Calculated properties

| Formula | Symmetry | System | Method | Remark | Frequency of the lowest phonon-scattering resonance, sharp or broad, determined from scattering phase shifts [THz] |
|---|---|---|---|---|---|
| 4H-SiC | P6₃mc | substitutional Cr impurity at the Si site, 4H phase, Si h-site, charge q = 0, 2 unpaired spins | HSE06 (partly with r2SCAN force constants) + T-matrix | not checked against measurements; leaves out scattering by the defect's spin or reorientation; from a small supercell, whose images affect the defect strongly | 7.1 |
| AlN | - | Al vacancy, q = -3 | HSE06 (partly with r2SCAN force constants) + T-matrix | not checked against measurements; the defect's scattering is probably a little low; a charged defect's resonance can depend on the cell's size; a lower structure may have been missed; this charge state may not be the stable one | 3.7 |
| cubic diamond (C) | - | substitutional Au impurity, net charge: -1, number of unpaired electrons: 2 | HSE06 (partly with r2SCAN force constants) + T-matrix | not checked against measurements; leaves out scattering by the defect's spin or reorientation; rough, as its spin state depends on the k-points | 3.2 |
| diamond-cubic Ge | Fd-3m | Ta on Ge's site, charge +1, Ta relaxed off the site, like an interstitial beside a vacancy | PBEsol (partly with r2SCAN force constants) + T-matrix | not checked against measurements; from a small supercell, whose images affect the defect strongly; the host's gap nearly or wholly closes in this functional; the force constants are rough; sensitive to a small gap between the defect's levels | 1.1 |
| monoclinic HfO₂ | P2₁/c | Hf vacancy, q = -4 | PBEsol (partly with r2SCAN force constants) + T-matrix | not checked against measurements; the defect's scattering is probably a little low; a charged defect's resonance can depend on the cell's size; the change in the bonds probably reaches beyond the atoms calculated; the host's anharmonic force constants fit less well than usual; a lower structure may have been missed; this charge state may not be the stable one | 2.9 |
| c-In₂O₃ | - | substitutional Na impurity at the In site, indium site of C2 point symmetry, defect with charge -2 e | PBEsol (partly with r2SCAN force constants) + T-matrix | not checked against measurements; the defect's scattering is probably a little low; a charged defect's resonance can depend on the cell's size; the change in the bonds probably reaches beyond the atoms calculated | 4.6 |
| GaAs | - | interstitial Au atom, q = +1 | HSE06 (partly with r2SCAN force constants) + T-matrix | not checked against measurements; the defect's scattering is probably a little low; a charged defect's resonance can depend on the cell's size; rough, as an atom is too loosely held to be harmonic | 0.98 |
| InAs | - | substitutional H impurity at the As site, charge-neutral defect, H relaxed from the lattice site to an interstitial-like position next to a vacancy | HSE06 (partly with r2SCAN force constants) + T-matrix | not checked against measurements; from a small supercell, whose images affect the defect strongly | 1.2 |
| cubic BAs | - | interstitial P atom, q = -1 | PBEsol (partly with r2SCAN force constants) + T-matrix | not checked against measurements; from a small supercell, whose images affect the defect strongly | 3.6 |
| wurtzite ZnO | P63mc | C on Zn's site, charge +2, C relaxed off the site | r2SCAN + T-matrix | not checked against measurements; the defect's scattering is probably a little low; a charged defect's resonance can depend on the cell's size; rough, as an atom is too loosely held to be harmonic | 1.3 |
| beta-Ga₂O₃ | C2/m | interstitial Zn atom, q = +2 | HSE06 (partly with r2SCAN force constants) + T-matrix | not checked against measurements; the defect's scattering is probably a little low; a charged defect's resonance can depend on the cell's size | 2.4 |
| AlAs | - | substitutional La impurity at the Al site, neutral charge state | PBEsol (partly with r2SCAN force constants) + T-matrix | not checked against measurements; from a small supercell, whose images affect the defect strongly | 0.86 |